First-principles data

r²SCAN+rVV10 predicts that wurtzite AlN with Y on 8.33% of the cation sites ((0001) film at +3% biaxial strain, one quasi-random Al44Y4N48 cell, uniform polarization reversal through the layered hexagonal structure) (remark: this method missed its lab check; real films switch at far lower fields) has an intrinsic switching field from the maximum slope of the energy path, forward of 22.7 MV/cm and an E_c (intrinsic, max. path slope, backward) of 22.5 MV/cm.
DFT (PBEsol) predicts that In-doped wurtzite GaN with In on 8.33% of cation sites (film orientation (0001), biaxial strain 0%, one Ga44In4N48 SQS, switching path: uniform, via layered hexagonal) (remark: the same calculation in r2SCAN+rVV10 missed its lab check; real films switch at far lower fields) has an intrinsic switching field from the maximum slope of the energy path, forward of 43.6 MV/cm and an E_c (intrinsic, max. path slope, backward) of 43.5 MV/cm.
r²SCAN+rVV10 gives polar orthorhombic (Pca21) HfO2 with Al on 6.25% of the cation sites and Nb on 6.25% of the cation sites ((001) film at 0% biaxial strain, one quasi-random Hf28Al2Nb2O64 cell, uniform polarization reversal with the polar and spacer layers swapping roles) (remark: this method missed its lab check; real films switch at far lower fields) an intrinsic switching field from the maximum slope of the energy path, forward of 21.9 MV/cm and an E_c (intrinsic, max. path slope, backward) of 18.6 MV/cm.
DFT (r2SCAN) gives HfO2:Sc (Pca2₁, 6.25% cation-site substitution, 1.56% of O sites vacant for charge balance) (-2% biaxially strained (001) film, disorder represented by a single Hf30Sc2O63 SQS, concerted polarization flip via Pbcm as the oxygens pass between cations from one side of their plane to the other) (remark: the same calculation in r2SCAN+rVV10 missed its lab check; real films switch at far lower fields) an intrinsic switching field from the maximum slope of the energy path, forward of 21.5 MV/cm and an E_c (intrinsic, max. path slope, backward) of 22.9 MV/cm.
DFT (PBEsol) gives wurtzite Al0.75Sc0.25N with Si on 4.17% of the cation sites and C on 4.17% of the anion sites (stress-free, one quasi-random Al34Sc12Si2C2N46 cell, uniform polarization reversal through the layered hexagonal structure) (remark: the same calculation in r2SCAN+rVV10 missed its lab check; real films switch at far lower fields) an intrinsic switching field from the maximum slope of the energy path, forward of 13.3 MV/cm and an E_c (intrinsic, max. path slope, backward) of 12.2 MV/cm.
DFT (PBEsol) gives polar orthorhombic (Pca21) ZrO2 with La on 3.12% of the cation sites and H on 1.56% of the anion sites (stress-free, one quasi-random Zr31LaO63H cell, uniform polarization reversal with the polar and spacer layers swapping roles) (remark: the same calculation in r2SCAN+rVV10 missed its lab check; real films switch at far lower fields) an intrinsic switching field from the maximum slope of the energy path, forward of 10.5 MV/cm and an E_c (intrinsic, max. path slope, backward) of 9.3 MV/cm.
DFT-LDA predicts that wurtzite AlN doped with O (6.25% of anion sites), charge-compensated by cation vacancies (2.08% of cation sites) ((0001) film at -2% biaxial strain, Al47N45O3 cell, uniform polarization reversal through the layered hexagonal structure) (remark: the same calculation in r2SCAN+rVV10 missed its lab check; real films switch at far lower fields) has an intrinsic switching field from the maximum slope of the energy path, forward of 45.8 MV/cm and an E_c (intrinsic, max. path slope, backward) of 45.8 MV/cm.
r²SCAN+rVV10 predicts that Hf0.75Zr0.25O2:Sc (Pca2₁, 12.5% cation-site substitution, 3.12% of O sites vacant for charge balance) (zero external stress, single Hf21Zr7Sc4O62 SQS cell, concerted ferroelectric switching by O migration across the cation layers via Pbcm) (remark: this method missed its lab check; real films switch at far lower fields) has an intrinsic switching field from the maximum slope of the energy path, forward of 19.0 MV/cm and an E_c (intrinsic, max. path slope, backward) of 21.1 MV/cm.
DFT (PBEsol) predicts that polar Pca2₁ HfO2 with cation-site fractions of 3.12% Si and 3.12% Ti (stress-free cell, one SQS of composition Hf30SiTiO64, uniform +P to -P reversal, polar ↔ spacer layers) (remark: the same calculation in r2SCAN+rVV10 missed its lab check; real films switch at far lower fields) has an intrinsic switching field from the maximum slope of the energy path, forward of 11.2 MV/cm and an E_c (intrinsic, max. path slope, backward) of 10.2 MV/cm.
r²SCAN+rVV10 predicts that polar o-phase ZrO2 (Pca2_1) doped with Mg on 3.12% of cation sites, with 1.56% of the O sites vacant for charge compensation and a further 3.12% vacant uncompensated (zero pressure, single Zr31MgO61 SQS realization, uniform (no nucleation or domain walls) switching through the tetragonal phase) (remark: this method missed its lab check; real films switch at far lower fields) has an intrinsic switching field from the maximum slope of the energy path, forward of 7.2 MV/cm and an E_c (intrinsic, max. path slope, backward) of 7.0 MV/cm.
DFT (PBEsol) gives Ce-doped polar orthorhombic ZrO2 (Pca2₁) with Ce on 12.5% of cation sites (film orientation (111), biaxial strain +2%, one Zr28Ce4O64 SQS, switching path: uniform, via tetragonal) (remark: the same calculation in r2SCAN+rVV10 missed its lab check; probably an upper bound; real films switch at far lower fields) an intrinsic switching field from the maximum slope of the energy path, forward of 4.7 MV/cm and an E_c (intrinsic, max. path slope, backward) of 4.5 MV/cm.
DFT-LDA predicts that polar orthorhombic (Pca21) ZrO2 with N on 3.12% of the anion sites and compensating vacancies on 1.56% of the O sites (film normal (111), +2% biaxial strain, Zr32O61N2 supercell, collective polarization reversal through Pbcm (No. 57), oxygen crossing the cation planes) (remark: the same calculation in r2SCAN+rVV10 missed its lab check; real films switch at far lower fields) has an intrinsic switching field from the maximum slope of the energy path, forward of 16.9 MV/cm and an E_c (intrinsic, max. path slope, backward) of 16.6 MV/cm.
DFT-LDA gives wurtzite GaN with Mg on 6.25% of the cation sites and W on 2.08% of the cation sites (stress-free, one quasi-random Ga44Mg3WN48 cell, uniform polarization reversal through the layered hexagonal structure) (remark: the same calculation in r2SCAN+rVV10 missed its lab check; real films switch at far lower fields) an intrinsic switching field from the maximum slope of the energy path, forward of 35.7 MV/cm and an E_c (intrinsic, max. path slope, backward) of 37.0 MV/cm.
DFT-LDA predicts that ZrO2:La (Pca2₁, 6.25% cation-site substitution, 1.56% of O sites vacant for charge balance) (+2% biaxially strained (001) film, disorder represented by a single Zr30La2O63 SQS, concerted polarization flip via Pbcm as the oxygens pass between cations from one side of their plane to the other) (remark: the same calculation in r2SCAN+rVV10 missed its lab check; real films switch at far lower fields) has an intrinsic switching field from the maximum slope of the energy path, forward of 13.9 MV/cm and an E_c (intrinsic, max. path slope, backward) of 13.6 MV/cm.
r²SCAN+rVV10 predicts that polar Pca2₁ ZrO2 with cation-site fractions of 6.25% Ge and 6.25% Ti (zero pressure, single Zr28Ge2Ti2O64 SQS realization, uniform (no nucleation or domain walls) switching through the tetragonal phase) (remark: this method missed its lab check; the polar phase is strongly distorted; real films switch at far lower fields) has an intrinsic switching field from the maximum slope of the energy path, forward of 10.8 MV/cm and an E_c (intrinsic, max. path slope, backward) of 6.8 MV/cm.
r²SCAN+rVV10 predicts that Ce-doped polar orthorhombic HfO2 (Pca2₁) with Ce on 12.5% of cation sites ((001) film, 0% biaxial strain, Hf28Ce4O64 SQS cell, homogeneous polarization switching with polar and spacer layers interchanged) (remark: this method missed its lab check; real films switch at far lower fields) has an intrinsic switching field from the maximum slope of the energy path, forward of 14.3 MV/cm and an E_c (intrinsic, max. path slope, backward) of 13.1 MV/cm.
DFT-LDA predicts that wurtzite AlN co-doped with Zn (16.7% of cation sites) and Zr (16.7% of cation sites) (film orientation (0001), biaxial strain -1%, one Al32Zn8Zr8N48 SQS, switching path: uniform, via layered hexagonal) (remark: the same calculation in r2SCAN+rVV10 missed its lab check; real films switch at far lower fields) has an intrinsic switching field from the maximum slope of the energy path, forward of 29.9 MV/cm and an E_c (intrinsic, max. path slope, backward) of 29.9 MV/cm.
DFT (r2SCAN) gives wurtzite AlN co-doped with Zn (4.17% of cation sites) and Sn (4.17% of cation sites) (zero external stress, single Al44Zn2Sn2N48 SQS cell, concerted ferroelectric switching via layered hexagonal geometry) (remark: the same calculation in r2SCAN+rVV10 missed its lab check; real films switch at far lower fields) an intrinsic switching field from the maximum slope of the energy path, forward of 32.3 MV/cm and an E_c (intrinsic, max. path slope, backward) of 32.6 MV/cm.
DFT (r2SCAN) predicts that polar orthorhombic (Pca21) ZrO2 with Sn on 6.25% of the cation sites ((001) film at 0% biaxial strain, one quasi-random Zr30Sn2O64 cell, uniform polarization reversal with the polar and spacer layers swapping roles) (remark: the same calculation in r2SCAN+rVV10 missed its lab check; real films switch at far lower fields) has an intrinsic switching field from the maximum slope of the energy path, forward of 9.4 MV/cm and an E_c (intrinsic, max. path slope, backward) of 9.4 MV/cm.
DFT (PBEsol) predicts that AlN (wurtzite, overall cation-site occupancy: Mg 25%, Hf 25%, adjacent basal planes filled with dopants in turn) (mechanically free, Al24Mg12Hf12N48 cell, homogeneous polarity inversion along the layered hexagonal pathway) (remark: the same calculation in r2SCAN+rVV10 missed its lab check; real films switch at far lower fields) has an intrinsic switching field from the maximum slope of the energy path, forward of 9.5 MV/cm and an E_c (intrinsic, max. path slope, backward) of 9.5 MV/cm.
DFT (PBEsol) predicts that wurtzite AlN co-doped with Mg (12.5% of cation sites) and W (4.17% of cation sites) (zero external stress, single Al40Mg6W2N48 SQS cell, concerted ferroelectric switching via layered hexagonal geometry) (remark: the same calculation in r2SCAN+rVV10 missed its lab check; real films switch at far lower fields) has an intrinsic switching field from the maximum slope of the energy path, forward of 16.7 MV/cm and an E_c (intrinsic, max. path slope, backward) of 17.3 MV/cm.
r²SCAN+rVV10 predicts that polar Pca2₁ ZrO2 with cation-site fractions of 3.12% Si and 3.12% Ti (zero pressure, single Zr30SiTiO64 SQS realization, uniform (no nucleation or domain walls) switching through the tetragonal phase) (remark: this method missed its lab check; the polar phase is strongly distorted; real films switch at far lower fields) has an intrinsic switching field from the maximum slope of the energy path, forward of 10.0 MV/cm and an E_c (intrinsic, max. path slope, backward) of 5.6 MV/cm.
DFT-LDA predicts that HfO2:La (Pca2₁, 6.25% cation-site substitution, 1.56% of O sites vacant for charge balance) (-2% biaxially strained (111) film, disorder represented by a single Hf30La2O63 SQS, concerted polarization flip via Pbcm as the oxygens pass between cations from one side of their plane to the other) (remark: the same calculation in r2SCAN+rVV10 missed its lab check; real films switch at far lower fields) has an intrinsic switching field from the maximum slope of the energy path, forward of 16.7 MV/cm and an E_c (intrinsic, max. path slope, backward) of 16.7 MV/cm.
DFT-LDA gives Hf0.5Zr0.5O2:Mg (Pca2₁, 6.25% cation-site substitution, 3.12% of O sites vacant for charge balance) ((001) film, +2% biaxial strain, Hf15Zr15Mg2O62 SQS cell, homogeneous polarization switching with polar and spacer layers interchanged) (remark: the same calculation in r2SCAN+rVV10 missed its lab check; real films switch at far lower fields) an intrinsic switching field from the maximum slope of the energy path, forward of 27.3 MV/cm and an E_c (intrinsic, max. path slope, backward) of 23.1 MV/cm.